Ba2SrSnO (space group Imma) by r2SCAN+rVV10 => unsigned quadrupole coupling constant (QCC) of O 1.32 MHz, position of the highest-frequency peak in the oxygen NQR spectrum 0.397 MHz